Formula; Space group; System; Functional; Remark; Result
4H-SiC; P63mc; Be on Si's site, on the hexagonal site of Si, net spin 2 μB at charge 0 and 1 μB at charge -1; DFT-r2SCAN; "the spin is unsure; such energies were too low in their lab check"; "vertical emission energy for radiative capture of an electron by the defect in charge state 0 2.19 eV; E_opt (vertical), hole photoionization to the valence band from charge 0 0.41 eV"
the aqueous cleavage of the Ti-N bond of Ti(OH)3-NHTi(OH)3 (a cluster model of the oxidised surface of a nitride of Ti) by oxalic acid; -; 3 further explicit waters, etchant at 1 mol/L, a path on which the metal first binds the new group; r2SCAN-D4/SMD//B3LYP-D4; "this method missed its lab check; rough, as its top isn't a saddle; the metal has fewer neighbors than in many solids, so may react far more easily than its film; the metal may hold too few waters; ωB97M-V's barriers on metals are below measured ones; forms with a further bridge, which can be much lower, were left out"; "Gibbs free energy barrier at 25 °C (largest rise from the reactants or any preceding minimum) 64.5 kJ mol⁻¹; log10 of the reaction rate per bond in 1/s from the Eyring equation at 25 °C with 1 M etchant 1.5"
bare RuAl (110) substrate; -; "F atom (bonded to W, and to Al of the surface; F-W 2.18 Å, F-surface Al 1.86 Å; one of 2 alike) of intact adsorbed WF6, surface coverage 1.00 nm⁻²"; r2SCAN ΔSCF on r2SCAN+rVV10 geometries; "not checked against measurements; partly dissociated, with a bond stretched by over 18%; at best metastable, as a reacted form is lower"; "F 1s BE shift (after adding the work function of the surface without adsorbates, reference: F attached to W in WF6 vapor) -4.10 eV; initial-state component of the F 1s binding energy shift with respect to F bound to W in gaseous WF6, vacuum-referenced by adding the adsorbate-free surface's work function -1.51 eV; F 1s core-level shift minus its initial-state part, both relative to F bonded to W in gas-phase WF6 and with the adsorbate-free surface work function added -2.59 eV"
OH-covered (0001) face of α-Al2O3 bearing 15.3 bridging OH groups per square nanometre; -; ordered monolayer of the aminosilane C6H17NSi (O-H* + R-SiMe2(NMe2) → O-SiMe2R* + HNMe2, R = ethyl), Γ = 2.56 molecules nm⁻², 2/cell; r2SCAN+rVV10 on rev-vdW-DF2 geometries; not checked against measurements; reaction energy per molecule relative to the uncoated surface and gas-phase molecules (negative = favorable) -0.65 eV
H_i near the interface of nitrided SiO2 with polar-face 4H-SiC; -; 4.9 Å into the 4H-SiC from interface 1, the Si face, (0001), of 4H-SiC against nitrided SiO2, bonded to 1 C + 1 Si at charge +1, bonded to 4 Si at charge -1; TASK; "one site in one model; a metastable level in HSE06; its depth differs with its charge; the same calculation in HSE06 missed its lab check"; position of the 0/-1 charge transition level relative to the valence-band maximum of 4H-SiC 0.72 eV
amorphous TiO2 with 4.1 OH/nm²; -; "MoCl5 adsorbed on a full inhibitor layer of (dimethylamino)trimethylsilane (bound by SiMe3(NMe2) + H* → SiC3H9* + C2H7N; 3.4 per nm²), less one molecule per cell,, surface cell area 1.46 nm², p = 10 Pa"; transition-state theory on optB88-vdW//r2SCAN+rVV10; "not checked against measurements; one patch of a glass that a learned potential made; with estimated vibrations"; base-10 logarithm of the equilibrium fractional coverage of the intact adsorbate at 400 °C, without reactions -7.4
an O vacancy near the interface of amorphous HfO2 on monolayer WS2; -; 4.2 Å into the amorphous HfO2 from interface 1, at a site bonded to 3 Hf; TASK; "one site in one model; a lower structure may be missing; the same calculation in HSE06 missed its lab check"; Hubbard U of the defect level, U_eff, with q = +1 as the middle charge state 0.06 eV
amorphous InGaZnO4; -; "Zn atom (bonded to 4 O; 3.77 Å from the defect) at interstitial H (charge +1; as a hydroxyl; nearest metals Zn at 2.4 Å, In at 2.7 Å, In at 2.9 Å, Zn at 2.9 Å and In at 2.9 Å)"; DFT-r2SCAN; "not checked against measurements; a learned potential made the glass; includes a lasting rearrangement of the glass; without the cell's charged background, about 0.2 eV higher per unit of positive charge; with the core hole its sign may differ"; "initial-state ΔBE(Zn 1s) vs. the Zn mean in the defect-free film 0.11 eV; defect-induced initial-state shift in the Zn 1s binding energy of the same atom 0.22 eV"
amorphous In-Ga-Zn-O (In:Ga:Zn = 3:1:1); -; "O atom (bonded to 3 In and 1 Zn; 3.06 Å from the defect) at interstitial H (charge -1; as H on metal; nearest metals In at 1.8 Å, Ga at 1.9 Å, In at 2.8 Å, In at 3.0 Å and In at 3.2 Å)"; DFT-r2SCAN; "not checked against measurements; a learned potential made the glass; usually not the lowest form at this charge; without the cell's charged background, about 0.2 eV higher per unit of positive charge; with the core hole its sign may differ"; "initial-state ΔBE(O 1s) vs. the O mean in the defect-free film -0.28 eV; defect-induced initial-state shift in the O 1s binding energy of the same atom -0.29 eV"
bond scission in a free InH(OH)2 molecule to form InH(OH) and OH; -; -; B2GP-PLYP-D3(BJ)//ωB97X-D3(BJ); not checked against measurements; BDE at 0 K 3.73 eV
Si dangling bond (backed by two N and one O) with Sb in place of the Si near the interface of Si4O5N2 on Si(001); -; 1.9 angstroms inside the Si4O5N2 (amorphous) from interface 1; DFT-r2SCAN; "one site in one model; not checked against measurements"; passivation reaction energy (negative if exothermic) exchanging atoms with rhombohedral Sb and Si (Fermi level at mid-gap of Si) 1.48 eV
RuSi; Pm-3m; slip by 1/2[11-1] on (112); RPBE on r2SCAN geometries; "not checked against measurements; the energy rises all the way to the end"; unstable stacking fault energy γ_usf with relaxation only normal to the slip plane 1666 mJ/m²
CuAu-ordered GaAlAs2; P-4m2, No. 115; substitutional Er on the Al site, alloy with an ordered atomic arrangement; DFT-HSE06; -; "d_min(Er–As), q = 0 2.71 Å; displacement of Er from the lattice site in charge state 0 0.02 Å"
gas-phase reaction cyclo[C(CH3)(SiCl3)CHCHCHCH] → cyclo[C(SiCl3)CHCHCHCH] + CH3; -; -; PBE0-D3(BJ); not checked against measurements; "reaction enthalpy at 298 K 292.1 kJ mol⁻¹; entropy change on reaction at a temperature of 298 K and a pressure of 1 bar 184 J/(mol K)"
dissociation of adsorbed MoOBr2 into adsorbed MoBr2 and O on Mo(111); -; -; r2SCAN+rVV10//rev-vdW-DF2; this method puts whole depositions too far uphill; energy of reaction with all species adsorbed separately -0.01 eV
HfO2/SiO2 gate stack on Si(001); -; "O atom (bonded to 2 Si at 1.64 Å with an angle of 164°; 2.4 Å into the amorphous SiO2 from the Si/SiO2 interface at the channel's upper face) in a stack"; PBEsol ΔSCF on HSE06 geometries; "atoms' shifts narrowly missed their lab check; one small model of the interface"; "O 1s CLS (ref. mean BE inside a-SiO2 on the upper channel surface) 0.11 eV; initial-state part of ΔEB(O 1s) w.r.t. the mean EB of interior sites in the amorphous SiO2 atop the channel 0.20 eV; O 1s CLS, final-state part (ref. mean line inside a-SiO2 on top channel face) -0.09 eV"
unsupported 6-cation-layer Hf0.5Zr0.5O2 (112) slab cleaved from the tetragonal P42/nmc phase; -; indices in the a, b, c = 3.6, 3.6, 5.2 Å setting, Hf/Zr alternating plane by plane, adsorbate-free; r2SCAN+rVV10; "not checked against measurements; the film left that phase as it relaxed, and what it became depends on the search"; "mean d(M–O_2c) at the surface 2.00 Å; average q_Bader of surface O bound to 2 cations -1.25 e; mean d(M–O_3c) at the surface 2.10 Å; average q_Bader of surface O bound to 3 cations -1.31 e"
bare Cu(111) surface; -; "reaction Hf(NMe2)4 → C8H23HfN4* + H* (by C-H scission; Hf(NMe2)4 = tetrakis(dimethylamido)hafnium) at a full inhibitor layer of butylphosphonic acid (bound by BuPO3H2 → PC4H10O3* + ½ H2; 5.4 per nm²), surface cell area 1.48 nm², p = 10 Pa"; transition-state theory on optB88-vdW//r2SCAN+rVV10; "not checked against measurements; a surface atom is drawn up, over an unknown barrier; from a constrained structure, not a true saddle; with estimated vibrations"; base-10 logarithm of the unimolecular rate constant from the adsorbed state in s⁻¹ at 250 °C -22.8
gaseous InCl(NEtMe); -; name: chloro(ethylmethylamido)indium; ωB97M-V without VV10//ωB97X-D3(BJ); -; permanent electric dipole moment 4.06 D
gas-phase EI fragmentation pathway PtCl2 + e⁻ → PtCl + Cl⁺ + 2e⁻; -; -; CCSD(T)//ωB97X-D3(BJ); not checked against measurements; reaction threshold energy from thermochemistry at 0 K 16.46 eV
Ru substituting for Al at the Σ3 (112)[1-10] symmetric tilt grain boundary in IrAl with the CsCl structure; -; Γ = 1/0.88 atoms/nm²; RPBE; not checked against measurements; effect of solute on work of separation, per solute atom, Rice-Wang (positive = cohesion-enhancing, negative = embrittling), ground-state solute site on either fracture surface 0.22 eV
bare silicon (001) wafer surface, 2×1 reconstructed; -; reaction S (adatom) + Si (top layer) → S (top layer) + Si (adatom) (incorporation of an adatom), 2.36 nm² surface cell; RPBE//r2SCAN+rVV10; not checked against measurements; incorporation energy E_inc, negative for favourable incorporation 0.54 eV
amorphous SiO2 with 4.1 OH/nm²; -; "band of the Si-O stretch of OH bonded to Si (mixed with the motion of the slab's own bonds; the higher in wavenumber of 2 such; one mode per cell) at the reacting site before the step O-H* + SiH2I2 → O-SiH2I* + HI, cell area 1.5 nm²"; rev-vdW-DF2; "not checked against measurements; one small patch, and a learned potential made the glass"; infrared intensity I⊥ (per cell, field perpendicular to the surface plane) 48 km/mol
post-reaction complex of the ligand exchange Ni(CH2CHCH2)2 + AlH3 → NiH(CH2CHCH2) + AlH2(CH2CHCH2) in the gas phase; -; calculated as a singlet; ωB97X-D3(BJ); -; "ΔS(298 K, 1 bar) relative to separated reactants -129.9 J/(mol K); length of the additional Ni-Al bond between the two reactants 2.33 Å; Mayer bond order (MBO) of the additional Ni–Al bond linking the reactants 0.47; length of the additional Ni-H bond between the two reactants 1.57 Å; Mayer bond order (MBO) of the additional Ni–H bond linking the reactants 0.43; q_Hirshfeld (first reactant fragment) -0.06 e"